DFT results

## amorphous InGaZnO₄ cooled from the melt at 270 K/ps, O atom (bonded to 2 In, 1 Ga and 1 Zn at 2.00 to 2.45 Å), pristine structure from quench run 8
HSE06 on r²SCAN geometries results
remark: such values missed their lab check; a learned potential made the glass
quadrupole coupling C_Q of ¹⁷O: 2.76 MHz